Computed values

1. Si(110), with one H on each top Si atom, reaction GeH4 → GeH3* + H* (opening one of the surface's Si-Si bonds), 1.25 nm² cell: rev-vdW-DF2//r2SCAN+rVV10 (remark: r2SCAN+rVV10 missed its lab check on barriers) activation energy from the adsorbed state 2.40 eV, transition-state level, with the zero of energy at the separated reactants 2.25 eV
2. α-cristobalite SiO2(101) with 4.9 single Si-OH groups per nm², reaction O-MoOCl3* + H2O → O-MoCl3(OH)2* (addition across a double bond; following O-H* + MoOCl4 → O-MoOCl3* + HCl; the grafted Mo is bonded to one O of the surface), 1.63 nm² supercell: ωB97M-V//r2SCAN+rVV10 (remark: not checked against measurements; a higher saddle may lie on the way) activation barrier relative to the adsorbed state 2.08 eV, ΔE‡ measured from the infinitely separated reactants 1.19 eV, barrier for the reverse reaction 0.61 eV
3. H-terminated Si0.5Ge0.5(001)-(2×1) apart from the reaction site, pseudomorphically strained to Si (−2.0%), reaction Cl* + H* → HCl(g) (recombinative desorption) at the two atoms of one dimer (Si-Cl and Ge-H), 2.36 nm² supercell: RPBE//r2SCAN+rVV10 (remark: r2SCAN+rVV10 missed its lab check on barriers; no saddle was found; one random arrangement of the alloy) activation energy 1.92 eV